Calculated properties

| crystal | system | method | remark | mean N–Si bond distance between adsorbate and surface [Å] | mean charge of a molecule's largest adsorbed fragment from Bader analysis [e] | supercell dipole moment change from the uninhibited surface, positive when the positive end points to the vacuum [e Å] |
|---|---|---|---|---|---|---|
| OH-terminated amorphous SiO2 (4.1 OH nm⁻²) | full inhibitor layer of benzotriazole (bound by benzotriazole + OH* → C6H4N3* + H2O), 1.45 nm² cell, 2.1 molecules per nm² | r2SCAN+rVV10 | one patch of a glass that a learned potential made; the full layer is unfavourable at 200 °C and 100 Pa; the slab has a lower form | 1.79 | -0.79 | 0.54 |